With r²SCAN on HSE06 geometries, we obtain for Zr on Al's site next to a vacancy of Al in wurtzite AlN (P63mc) (charge +1, spin 3/2, about Cs symmetry, nucleus: N with 2 Al at 1.84 to 1.85 Å and 1 Zr at 1.96 Å, 3.27 Å from the atom with the most spin) (remark: the ground state is unsure; in a test radical the isotropic part was over 25% off the all-electron value) an a_iso(¹⁴N) of 7.43 MHz and an axial part b of the ¹⁴N hyperfine interaction (A∥ = a_iso + 2b) of 2.83 MHz.